Calculated properties

Calculations on an O atom (bonded to 1 In and 3 Zn at 1.93 to 2.12 Å) in amorphous In-Zn oxide (In:Zn = 1:1) (defect-free, quenched sample 3) with r2SCAN (remark: such values missed their lab check; a learned potential made the glass) yield a ¹⁷O quadrupolar coupling constant C_Q of 2.84 MHz and a quadrupolar asymmetry parameter η_Q of 0.25.

Calculations on an O atom (bonded to 2 In and 1 Ga; 3.17 Å from the defect) at an O vacancy holding one H (charge +1; as H on metal; the missing O was bonded to 1 In, 1 Ga and 2 Zn; nearest metals Zn at 1.9 Å, Zn at 1.9 Å, In at 2.3 Å, Ga at 2.9 Å and Ga at 3.6 Å) in a-In–Ga–Zn–O with cation ratio In:Ga:Zn = 1:1:2 with HSE06 on r²SCAN geometries (remark: such values missed their lab check; a learned potential made the glass) yield a ¹⁷O quadrupolar coupling constant C_Q of 5.02 MHz.

Calculations on the reaction Ga-O-H* + HfCl4 → Ga-O-HfCl3* + HCl (next cycle's ligand exchange; following O-H* + GaMe3 → O-GaMe2* + CH4 and then O-GaMe2* + H2O → O-GaMe(OH)* + CH4 and then O-GaMe(OH)* + H2O → O-Ga(OH)2* + CH4; the grafted Ga is bonded to one O and one OH of the surface) on SiO2(101) surface (α-cristobalite) bearing 4.9 OH/nm² as single silanols (A = 1.63 nm² per surface cell) with r²SCAN+rVV10 yield a product-state bond length of the newly formed Hf–O bond of 1.89 angstrom.

With r²SCAN+rVV10, we obtain for the reaction MoO2Cl2 → MoO2Cl* + Cl* (dissociative adsorption) on bare rutile TiO2(110) (1.15 nm² cell) (remark: sensitive to the slab's thickness) a product-state bond length of the newly formed Mo–O bond of 1.81 angstrom and a product-state bond length of the newly formed Cl–Ti bond of 2.22 angstrom.

Calculations on the jump of one solute Ta atom into a neighboring W vacancy in W in Im-3m (2.74 Å jump with fractional vector 0.5, 0.5, 0.5) with RPBE + a wind-force scattering model (remark: the same calculation in r2SCAN missed its lab check; its sign is often wrong in transition metals) yield an electron-wind coefficient K = Z*_wind ρ for current along the jump (negative for a push along the electron flow) of 59 micro-ohm cm.

Calculations on the polar Pca2₁ phase of ZrO2 with 6.25 cat.% Ce (film orientation (111), +2% biaxial strain, Zr30Ce2O64 simulation cell, one quasi-random structure) with HSE06 on r²SCAN+rVV10 geometries (remark: not checked against measurements) yield a computed bandgap energy (counting any defect levels) of 3.90 eV.

Calculations on the step in which adsorbed CH3N(C)CH2C(CH2)O and adsorbed O react to give adsorbed CH3N(C)CH2C(CH)O and adsorbed OH on Ni(111) with harmonic transition-state theory on RPBE//rev-vdW-DF2 yield a lg(k_f/s⁻¹) at 200 °C, site-normalised, unit coverages of 1.2, a lg(k_f/s⁻¹) at 300 °C, site-normalised, unit coverages of 3.3, a lg(k_f/s⁻¹) at 400 °C, site-normalised, unit coverages of 4.8 and a log10 of the reverse rate constant in s⁻¹ at 300 °C, per site at unit coverages of 5.6.

With r2SCAN, we obtain for an In atom (bonded to 5 O; to 6 O without the defect; 2.01 Å from the defect) at an O vacancy (charge 0; the missing O was bonded to 3 In; nearest metals In at 1.5 Å, In at 2.0 Å, In at 2.3 Å, In at 3.4 Å and In at 3.6 Å) in amorphous In2O3 (remark: such values missed their lab check, which had only other elements; a learned potential made the glass; it may ionize in a larger cell) a C_Q(¹¹⁵In) of -185 MHz and a quadrupolar asymmetry parameter η_Q of 0.72.

With PBEsol, we obtain for an anatase cell of 8 TiO2 units with 2 of its Ti sites occupied by W and 1 left vacant (most favorable arrangement found, P2 symmetry, no external stress, a ≤ b in the ideal anatase frame) (remark: not checked against measurements; includes local shifts around the defects) a site-averaged Ti polar displacement δ_a of 0.025 angstrom, an average polar displacement of Ti along b of 0.025 angstrom and an average polar displacement of Ti along c of 0.000 angstrom.

With scalar-relativistic CCSD(T), we obtain for an isolated pair of neutral Mn and W atoms (lowest electronic state found, spin-unrestricted) (remark: unlike r2SCAN's) a twice the total spin projection (2S_z) at 0.7 Å of 1.

Calculations on the reaction AlH3F* → AlH2F* + H* on Al/Rh-terminated RhAl(110) with rev-vdW-DF2 (remark: this method missed its lab check) yield an activation energy (E_a) relative to the adsorbed reactant state of 0.06 eV.

Calculations on Si-Br acid hydrolysis of Si(SiH3)3-Br with H3O⁺ (halogen-etched Si cluster model, aqueous) (1 M etchant, 3 more waters treated explicitly, associative channel) with LC-ωPBE-D3(BJ)/SMD//B3LYP-D4 (remark: this method missed its lab check; the change with temperature is unreliable; rough, as its top isn't a saddle; probably too high, as the hydronium must stay beside the bond) yield a log10 of the pseudo-first-order Eyring rate constant per bond in s⁻¹ at 80 °C and 1 mol/L etchant of -2.5 and a log10 of the pseudo-first-order Eyring rate constant per bond in s⁻¹ at 160 °C and 1 mol/L etchant of -1.5.

Calculations on an O atom (bonded to 3 In and 1 Ga at 1.92 to 2.24 Å) in a-In–Ga–Zn–O with cation ratio In:Ga:Zn = 4:2:3 (quenched sample no. 3, free of defects) with r²SCAN with semicore states (remark: such values missed their lab check; a learned potential made the glass) yield a ¹⁷O quadrupolar coupling constant C_Q of 1.68 MHz.

With r²SCAN+rVV10, we obtain for Hf0.5Zr0.5O2:(Y,W) in the polar Pca2₁ phase, on 12.5% and 6.25% of cation sites respectively (zero stress, one Hf13Zr13Y4W2O64 special quasirandom structure (SQS)) a Bader charge of Y (average) of 2.25 e, a Bader charge of Hf (average) of 2.73 e, a Bader charge of Zr (average) of 2.68 e, a Bader charge of W (average) of 3.12 e and a Bader charge of O (average) of -1.34 e.

Calculations on gaseous Ta(OEt)⁻ (quartet, anion of: ethoxotantalum) with B2GP-PLYP-D3(BJ)//ωB97X-D3(BJ) (remark: the doublet is spin-contaminated, so the true gap may differ much) yield an electronic spin-state splitting E_doublet − E_quartet of 0.31 eV.

With r2SCAN, we obtain for an O atom (bonded to 2 In and 1 Zn; 3.63 Å from the defect) at interstitial H (charge +1; as a hydroxyl; nearest metals In at 2.6 Å, Zn at 2.7 Å, Zn at 2.7 Å, Zn at 2.7 Å and Ga at 3.3 Å) in low-density amorphous InGaZnO4 (5.24 g/cm³) (remark: not checked against measurements; a learned potential made the glass; without the cell's charged background, about 0.2 eV higher per unit of positive charge; with the core hole its sign may differ) an initial-state ΔBE(O 1s) vs. the O mean in the defect-free film of 0.07 eV and a change in the atom's initial-state O 1s binding energy on introducing the defect of 0.03 eV.